DFT results

## BeHgZn3S3Te2 (space group Cm)
PBEsol results
remark: doubtful
relative permittivity ε_r (electronic contribution, averaged over directions): 8.346
zero-frequency electronic refractive index (directional average): 2.889

## YPdSn (space group P-62m)
PBEsol results
E_f: -1.00 eV atom⁻¹

## CsRbLi2Sn2S4 (space group Cm)
PBE0 results
remark: doubtful: it relaxed to a cell whose proportions differ from the given one's by over 8%
theoretical E_g^dir: 3.049 eV

## VAg2 (space group P6/mmm)
PBEsol results
remark: not the ground state; doubtful
product of resistivity and electron mean free path, averaged over directions: 18.64 10⁻¹⁶ Ω m²
ρλ perpendicular to the c-axis: 35.13 10⁻¹⁶ Ω m²
ρ_0λ along c: 9.611 10⁻¹⁶ Ω m²
ν_H: 0.344
polycrystalline P-wave velocity: 4.823 km/s
polycrystalline transverse sound velocity: 2.351 km/s

## Ni5Al (space group Cmmm), -4.5% uniaxial strain along [001]
MACE-MPA-0 (machine-learned potential) results
remark: without LO-TO splitting
highest phonon wavenumber at q = 0 (without LO–TO splitting): 315 cm⁻¹

## Cu3CeBi2 (space group P-3m1)
PBEsol results
net magnetic moment μ: 0.16 μB/atom

## Hf2WSe4Te2 (space group P3m1)
rVV10 results
E_f: -0.72 eV atom⁻¹

## CuIn2PSe2 (space group I-4m2), at 2 GPa
r2SCAN results
remark: doubtful
lowest zone-center optical phonon frequency (negative if imaginary): 47.18 cm⁻¹

## NbRhGe (space group F-43m)
SevenNet-l3i5+D3(BJ) (machine-learned potential) results
polycrystalline P-wave velocity: 5.143 km/s
polycrystalline transverse sound velocity: 1.976 km/s
Debye temperature from elastic constants: 257.3 K

## PtNi2Zn (space group I-4m2)
rMS-RPBEl results
theoretical E_g: 0.00 eV

## Zn2Ga3AlO8 (space group R-3m)
LDA results
theoretical E_g: 2.90 eV

## SrAuBi (space group I41md)
HISS results
theoretical E_g: 0.00 eV

## zinc-blende CdS
PET-OMat-S (machine-learned potential) results
direction-averaged lattice contribution to the thermal conductivity at room temperature: 17.51 W/m·K
Tr(κ_L)/3 at room temperature with zero isotopic mass variance: 18.42 W/m·K
experiment: CdS (hexagonal, P63mc): thermal conductivity 15.9 W/(m K) (single crystal, 298 K)

## La2NbVO8 (space group I-4m2)
PBEsol+U results
electron band mass: 1.25 mₑ

## Ga3AlPAs3 (space group Amm2)
HSE06 results
V/N: 22.3 Å³/atom

## Ti2Ru3RhAl2 (space group I-4m2)
PET-MAD-S 1.6 (machine-learned potential) results
V/N: 13.9 Å³/atom